{"compound": "a-HfO2 with a surface OH coverage of 6.7 per nm²", "system": "HfCl4 adsorbed on a full inhibitor layer of pyrrole (bound by pyrrole + OH* → C4H4N* + H2O; 3.3 per nm²), less one molecule per cell,, 1.19 nm² periodic slab, gas held at 10 Pa", "method": "transition-state theory on r2SCAN+rVV10", "remark": "not checked against measurements; one patch of a glass that a learned potential made; with estimated vibrations", "log₁₀ of the equilibrium fractional surface coverage of the undissociated molecule at 250 °C, reactions excluded": 0.0}
{"compound": "electron-induced dipolar dissociation of gaseous PHBr into Br⁻ and PH⁺", "method": "CCSD(T)//ωB97X-D3(BJ)", "remark": "not checked against measurements", "Eth (thermochemical, 0 K) [eV]": 9.50}
{"compound": "HfZrO4", "space_group": "Pc, #7", "system": "Ta_Hf defect, atomically ordered alloy, global-minimum geometry for each charge state q", "method": "r2SCAN", "remark": "not checked against measurements", "(+/0) thermodynamic transition level above the valence band edge [eV]": 3.94, "linear pressure coefficient of ε(+1/0) − E_VBM [meV/GPa]": 11, "∂(E_CBM − ε(+1/0))/∂P [meV/GPa]": 2}
{"compound": "hafnon (HfSiO4)", "system": "(V_O + H_i) complex, q = -1, point group C1", "method": "r2SCAN", "smallest bond length r(H–Hf) at the defect centre [Å]": 1.919, "total spin magnetic moment [μ_B]": 0}
{"compound": "polar orthorhombic HfO2 (space group 29) with a cation-site Ce fraction of 6.25%", "system": "(111) film with εxx = εyy = 0% in the film plane, one quasirandom Hf30Ce2O64 supercell, monodomain, index 1 for the long axis, index 3 for the polarization direction relative to fluorite", "method": "PBEsol", "remark": "not checked against measurements", "second-order elastic constant C44 [GPa]": 88, "second-order elastic constant C55 [GPa]": 86, "second-order elastic constant C66 [GPa]": 125}
{"compound": "diamond cubic Si", "system": "Y_Si defect, charge 0, spin 1/2, about C1 symmetry, nucleus: Si with 4 Si at 2.32 to 2.37 Å, 2.32 Å from the atom with the most spin", "method": "r2SCAN on HSE06 geometries", "remark": "sensitive to the k-mesh", "spin-up minus spin-down electron count in the atom's Voronoi cell [electrons]": 0.022}
{"compound": "SiBr2/Mo(110) adsorption system", "method": "optB88-vdW//rev-vdW-DF2", "remark": "the same calculation in rev-vdW-DF2 missed its lab check; some starts fell apart, so it may be short-lived", "ΔE_ads (negative for stable adsorption) [eV]": -3.22, "formation energy relative to HBr(g), SiH4(g) and H2(g) [eV]": -3.49}
{"compound": "wurtzite AlN doped with 33.3% In on the cation sites", "system": "unstressed, disorder represented by a single Al32In16N48 quasirandom cell", "method": "r2SCAN+rVV10", "volume per cation [Å³]": 23.78, "c/a axial ratio": 1.612, "u_avg (wurtzite internal parameter)": 0.3798}
{"compound": "Ca3Rh8B6", "space_group": "Fmmm, #69", "system": "r2SCAN-relaxed structure, a < b < c", "method": "r2SCAN + SOC", "areal ballistic conductance for transport normal to the (001) plane [×10¹⁵ S/m²]": 0.340, "areal ballistic conductance for transport normal to the (100) plane [×10¹⁵ S/m²]": 0.360, "areal ballistic conductance for transport normal to the (010) plane [×10¹⁵ S/m²]": 0.296, "areal ballistic conductance for transport normal to the (110) plane [×10¹⁵ S/m²]": 0.346, "areal ballistic conductance for transport normal to the (101) plane [×10¹⁵ S/m²]": 0.367, "areal ballistic conductance for transport normal to the (011) plane [×10¹⁵ S/m²]": 0.332}
{"compound": "TaCoB2", "space_group": "Pnma, #62", "system": "r2SCAN-optimized geometry with lattice parameters b < a < c", "method": "PBEsol", "areal ballistic conductance for transport normal to the (001) plane [×10¹⁵ S/m²]": 0.281, "areal ballistic conductance for transport normal to the (100) plane [×10¹⁵ S/m²]": 0.247, "areal ballistic conductance for transport normal to the (010) plane [×10¹⁵ S/m²]": 0.281, "areal ballistic conductance for transport normal to the (110) plane [×10¹⁵ S/m²]": 0.284, "areal ballistic conductance for transport normal to the (101) plane [×10¹⁵ S/m²]": 0.272, "areal ballistic conductance for transport normal to the (011) plane [×10¹⁵ S/m²]": 0.287}
{"compound": "bare Rh(111)", "system": "Cl atom (in Cl2Si; bonded to Si) of reacted SiH2Cl2 (split into Cl2Si (on Rh) and 2 × H (on Rh)), coverage 1.01 per nm²", "method": "r2SCAN ΔSCF on r2SCAN+rVV10 geometries", "remark": "not checked against measurements; other products may be lower", "Cl 2p3/2 XPS chemical shift referenced to Cl bonded to Si in the free SiH2Cl2 molecule after addition of the adsorbate-free surface's work function [eV]": -2.35, "initial-state Cl 2p3/2 chemical shift referenced to Si-bonded Cl in the free SiH2Cl2 molecule, after adding the surface's pre-adsorption work function [eV]": 0.17, "final-state component ΔE_final of the Cl 2p3/2 shift from Cl bonded to Si in SiH2Cl2 gas, after addition of the work function of the surface without adsorbate [eV]": -2.52}
{"compound": "gaseous Al(SiCl3)Cl2", "system": "name: dichloro(trichlorosilyl)aluminium", "method": "ωB97M-V without VV10//ωB97X-D3(BJ)", "remark": "not checked against measurements", "isotropic static electronic polarizability [Å³]": 17.8}
{"compound": "ZrC", "space_group": "Fm-3m, #225", "system": "Ru impurity, rich limits from the elemental reference phases or the onset of spontaneous vacancy formation, neglecting secondary compound phases", "method": "RPBE on r2SCAN geometries", "remark": "the same calculation in r2SCAN missed its lab check; this route is in doubt", "Zr-rich equilibrium activation enthalpy of diffusion via V_Zr, with its most stable site as the zero of energy [eV]": 8.94, "Q (V_Zr mechanism, equilibrium, C-rich, from the most stable site) [eV]": 8.07}
{"compound": "α-cristobalite SiO2(101) with 4.9 single silanols per nm²", "system": "Mo atom (in Cl4Mo; bonded to 4 Cl, and to O of the surface) of the adsorbed product of the step O-H* + MoCl5 → O-MoCl4* + HCl, coverage 0.61 per nm²", "method": "r2SCAN ΔSCF on r2SCAN+rVV10 geometries", "remark": "not checked against measurements; the product may have lower forms; less sure, as electrons probably drifted into a level that the hole pulls down; about the mean of a spin-split line; functionals disagree widely; less sure for a transition metal in a compound", "core-level Mo 3d5/2 binding-energy shift (relative to Mo bonded to 6 C in gaseous hexacarbonylmolybdenum) [eV]": 3.74, "final-state (screening) part of the Mo 3d5/2 shift (relative to Mo bonded to 6 C in gaseous hexacarbonylmolybdenum) [eV]": -0.56}
{"compound": "Ru", "space_group": "P63/mmc", "system": "Si on Ru's site at the top of the slip by 1/3[1-100] on (0001)", "method": "PBEsol on r2SCAN geometries", "remark": "not checked against measurements; the reference site may not be converged", "ΔE_seg (site adjacent to the fault plane, nearest position, negative = segregation favored) [eV]": -0.512}
{"compound": "the aqueous cleavage of the Si-O bond of SiF3-OSi(OH)3 (a cluster model of SiO2) by water (helped by NH4⁺)", "system": "3 further explicit waters, etchant at 1 mol/L, associative path", "method": "ωB97M-V/C-PCM//B3LYP-D4", "remark": "this method missed its lab check; the change with temperature is unreliable", "log10 k (Eyring, per bond, k in s⁻¹, 80 °C, 1 M etchant)": 3.8}
{"compound": "dissociation of cyclo[C(CH3)(SiI2)CHCHCHCH]* into cyclo[C(CH3)(SiI)CHCHCHCH]* and I* on the Si-terminated PtSi(011) surface (axes b < a < c)", "method": "r2SCAN+rVV10//rev-vdW-DF2", "remark": "not checked against measurements", "reaction energy E_rxn, non-interacting separate adsorbates [eV]": -0.25}
{"compound": "the reaction SiH3OCH(CH2N(CH3)2)(CH3)* → dmap* + SiH3* on Ni(111)", "system": "dmap: 1-dimethylamino-2-propoxide", "method": "RPBE//rev-vdW-DF2", "remark": "not checked against measurements", "reaction energy E_rxn, non-interacting separate adsorbates [eV]": -0.54}
{"compound": "bare Pt(111)", "system": "reaction Hf(OtBu)4 → Hf(OtBu)3* + OtBu* (Hf(OtBu)4 = tetrakis(tert-butoxo)hafnium), 1.67 nm² cell", "method": "optB88-vdW//r2SCAN+rVV10", "remark": "not checked against measurements; its electronic state is in doubt", "reaction energy to the adsorbed products, relative to the separated reactants [eV]": -2.24}
{"compound": "NbN", "space_group": "P-6m2, #187", "system": "H bound to the N vacancy, H coordinated by 6 Nb and 2 N", "method": "r2SCAN", "closest H-Nb contact [Å]": 2.27, "closest H-N contact [Å]": 2.91, "off-centre distance of hydrogen from the closest ideal nitrogen site (vacated) [Å]": 0.00}
{"compound": "TiAl", "space_group": "P4/mmm, #123", "system": "1/2[1-10](111) slip, ε∥ = −2% (biaxial, in-plane, tension positive)", "method": "PBEsol on r2SCAN geometries", "remark": "not checked against measurements", "unstable SFE with out-of-plane relaxation only [mJ/m²]": 905}
{"compound": "gaseous Mo(CO)2(NO)", "system": "name: dicarbonyl(nitrosyl)molybdenum", "method": "ωB97M-V//ωB97X-D3(BJ)", "remark": "not checked against measurements", "adiabatic IP [eV]": 6.55}
{"compound": "gaseous TiHCl2", "system": "name: dichlorohydridotitanium", "method": "B2GP-PLYP-D3(BJ)//ωB97X-D3(BJ)", "remark": "not checked against measurements", "vertical IE [eV]": 9.03, "vertical electron affinity [eV]": 1.44, "adiabatic electron affinity [eV]": 1.74, "vertical electron detachment energy of the anion [eV]": 2.12}
{"compound": "Ti at the Ru/TiN coincidence phase boundary, (0001) plane of Ru against the N-terminated (111) plane of TiN", "system": "1 solute per 1.01 nm², 16:13 surface unit cell match, twist angle 13.9°, TiN strain 0.3% and 0.3%", "method": "RPBE", "remark": "the same calculation in r2SCAN missed its lab check; an idealized interface, with no sites tried inside the TiN", "ΔW_sep per solute atom (Rice-Wang), solute on the Ru fracture surface, negative for embrittlement [eV]": 1.59}